r2SCAN with spin–orbit coupling predicts that GaCd2AgTe4 (space group I-42m, No. 121) has a split-off energy Δso of 0.73 eV, a hole-band spin splitting of 6 meV, a VB spin-splitting coefficient α of 0.30 eV Å, a conduction-band spin splitting Δc of 0.00 meV and a k-linear conduction-band spin-splitting coefficient of 0.06 eV Å.